Computed values

crystal, system, method, remark, result
amorphous SiO2 with 4.1 OH per nm², "band of the Si-O stretch of OH bonded to Si (3 modes per cell) at the reacting site before the step O-H* + Si(nPr)(OMe)3 → O-Si(nPr)(OMe)2* + MeOH, 1.5 nm² cell", DFT (PBEsol), "one small patch, and a learned potential made the glass", average length of the stretching bonds 1.638 angstrom
monoclinic HfO2(-111) hydroxylated to 2.3 terminal OH/nm² and 2.3 bridging OH/nm², "reaction O-H* + O-SiH(NMe2)2* → (O)2SiH(NMe2)* + HNMe2 (later ligand exchange; following O-H* + SiH(NMe2)3 → O-SiH(NMe2)2* + HNMe2; the grafted Si is bonded to one O of the surface), in-plane supercell area of 1.31 nm²", r²SCAN+rVV10, -, theoretical gap between the highest occupied and lowest unoccupied levels of the unreacted thin slab (surface states included) 3.57 eV